{"formula": "triclinic Pt13Pd2", "sg": "P-1, No. 2", "xc": "PBEsol", "heat of formation [eV per atom]": -0.01}
{"formula": "tetragonal Cr3Ta2", "sg": "I4/mmm, No. 139", "xc": "RPA@r2SCAN", "heat of formation [eV per atom]": 0.00}
{"formula": "trigonal Ni7PdGe4", "sg": "P-3m1, No. 164", "xc": "optB88-vdW", "remark": "doubtful: it includes the strain energy of another functional's geometry", "heat of formation [eV per atom]": -0.24}
{"formula": "orthorhombic Sn2PdBa", "sg": "Cmcm, No. 63", "xc": "OFR2", "heat of formation [eV per atom]": -0.74}
{"formula": "orthorhombic NiPtCo4", "sg": "Pmm2, No. 25", "xc": "HSE06", "heat of formation [eV per atom]": -0.22}
{"formula": "Ca2SnN2", "sg": "C2/m", "xc": "MS0", "remark": "doubtful: it includes the strain energy of another functional's geometry", "heat of formation [eV per atom]": -0.56}
{"formula": "C6H7ClO3", "sg": "P1", "xc": "rVV10", "heat of formation [eV per atom]": -0.30}
{"formula": "BaAg2Sn3", "sg": "P6/mmm", "xc": "PBEsol", "heat of formation [eV per atom]": -0.33}
{"formula": "tetragonal Al2ZnTa", "sg": "I-4m2, No. 119", "xc": "HSE06", "heat of formation [eV per atom]": -0.22}
{"formula": "orthorhombic Au3SrBaGe4As", "sg": "Pmm2, No. 25", "xc": "PBEsol", "heat of formation [eV per atom]": -0.50}
{"formula": "rhombohedral CdHgSTe", "sg": "R3m, No. 160", "xc": "PET-MAD-S 1.6 (machine-learned potential)", "heat of formation [eV per atom]": -0.41}
{"formula": "Cu2CoGeSe4", "sg": "I-42m", "xc": "PET-OMat-S (machine-learned potential)", "remark": "not the ground state", "heat of formation [eV per atom]": -0.20}
{"formula": "monoclinic In4SiS4", "sg": "Cc, No. 9", "xc": "r²SCAN", "heat of formation [eV per atom]": -0.54}
{"formula": "Pt2Ni3CoAl6", "sg": "Amm2", "xc": "rev-vdW-DF2", "remark": "doubtful: it includes the strain energy of another functional's geometry", "heat of formation [eV per atom]": -0.73}
{"formula": "rhombohedral DyNaSSe", "sg": "R3m, No. 160", "xc": "SevenNet-0 (machine-learned potential)", "heat of formation [eV per atom]": -1.79}
{"formula": "trigonal Ge2CdBr6", "sg": "P-31m, No. 162", "xc": "LDA", "heat of formation [eV per atom]": -1.17}
{"formula": "hexagonal GaW3C2", "sg": "P63/mmc, No. 194", "xc": "r²SCAN", "heat of formation [eV per atom]": 0.17}
{"formula": "orthorhombic PtHfO4", "sg": "Cmmm, No. 65", "case": "Cmmm symmetry prior to relaxation", "xc": "rev-vdW-DF2", "heat of formation [eV per atom]": -2.17}
{"formula": "ZrFe2In", "sg": "P4/mmm", "xc": "HSE06", "remark": "doubtful: it includes the strain energy of another functional's geometry", "heat of formation [eV per atom]": 0.16}
{"formula": "trigonal TaSr5Sb3O15", "sg": "P3m1, No. 156", "xc": "r²SCAN", "heat of formation [eV per atom]": -2.61}
{"formula": "CaH2S2", "sg": "P-3m1", "xc": "MS1", "remark": "doubtful: it includes the strain energy of another functional's geometry", "heat of formation [eV per atom]": -1.02}
{"formula": "triclinic Ag2MgGeSe4", "sg": "P1, No. 1", "xc": "r²SCAN", "heat of formation [eV per atom]": -0.53}
{"formula": "monoclinic Al2W3Ti2Ta", "sg": "C2, No. 5", "xc": "PBEsol", "heat of formation [eV per atom]": -0.13}
{"formula": "tetragonal Ge2Sn3ZnO6", "sg": "P4mm, No. 99", "xc": "SevenNet-0 (machine-learned potential)", "remark": "doubtful: it includes the strain energy of another functional's geometry", "heat of formation [eV per atom]": -1.17}